Simulation summary

Within ωB97X-D3(BJ), the reaction of SiH₂ClN(CH₃)₂ with HCl to form SiHCl₂N(CH₃)₂ and H₂ in the gas phase is found to have a length of the reacting Si–H bond in the first reactant of 1.48 Å, a Mayer bond order (MBO) of the reactive Si–H bond in the first reactant of 0.95, a Hirshfeld partial charge on the Si atom of the first reactant of 0.36 e, a reacting H-Cl bond distance in reactant 2 of 1.28 Å and a Mayer bond order of the second reactant's reacting hydrogen–chlorine bond of 0.99.